Calculated properties

When tetragonal ZrAuSiAs in P4/nmm, no. 129 is calculated with DFT (PBEsol), the density is 9.241 g/cm³, the mean distance to the nearest neighbour is 2.710 Å, the lattice constant a is 3.768 Å, the lattice constant c is 9.902 Å and the mean distance from the Au site to its 8 nearest neighbours is 2.758 Å.

We ran DFT (r2SCAN) on Cr2MnSb3 in P-3m1 (-0.5% biaxial strain in the (0001) plane) and found that its theoretical band gap is 0.00 eV.

We ran PBE+D3(BJ) on trigonal ordered GaTe₀.₇₅Se₀.₂₅ in P3m1, no. 156 (biaxially strained by +0.75% in the (0001) plane) and found that its energy relative to the unstrained cell is 0.736 meV/atom and its mean in-plane stress, positive in tension is 0.639 GPa.

We ran DFT (PBEsol) on orthorhombic Ge₃TiO₈ in Immm, no. 71 and found that its volume is 9.7 Å³ per atom.

When orthorhombic ordered Ta₀.₅Nb₀.₅Sb in Imm2, no. 44 is calculated with DFT (PBEsol), the formation energy is -0.11 eV per atom.

We ran r²SCAN+rVV10 on a sheet of ordered GeSe₀.₅Te₀.₅ (biaxially strained in plane by +1%) and found that its hole mass (harmonic mean over directions) is 0.178 m_e, its energy relative to the unstrained cell is 1.400 meV/atom and its mean in-plane stress, positive in tension is 1.141 N/m.

When triclinic GeSnSi₄N₈ in P1, no. 1 (uniaxially strained by +2.4% along [100], zero transverse strain) is calculated with DFT (PBEsol), the electron effective mass is 0.33 electron masses.

When TiTa2Nb3N6 in P3m1 (-1.6% biaxial strain in the (0001) plane) is calculated with DFT (r2SCAN), the lattice constant a is 2.894 Å, the lattice constant c is 17.19 Å, the density is 10.29 g/cm³, the mean distance to the nearest neighbour is 2.194 Å, the shortest distance from Ta to its first shell of neighbours is 2.186 Å and the longest distance from Ta to its first shell of neighbours is 2.215 Å.

When monoclinic ordered Ge₁.₅Si₁.₅N₄ in C2, no. 5 is calculated with DFT (PBEsol), the formation energy is -0.62 eV per atom.

We ran DFT (PBEsol) on YGa2N3 in Cm (at 7.5 GPa) and found that its theoretical smallest direct gap is 1.532 eV.

We ran DFT (PBE) on CePdGa6 in P4/mmm (remark: doubtful) and found that its density of states within about 0.2 eV of the Fermi level is 0.949 states/eV per atom and its spin polarisation near the Fermi level is 57.39 %.

In the lab, unstrained AlAs (zincblende, F-43m) shows a smallest direct gap of 3.14 eV (300 K, transmission). We ran GW (G0W0@PBE) on wurtzite AlAs in P63mc (-1% biaxial strain in the (10-10) plane) and found that its theoretical smallest direct gap is 2.477 eV.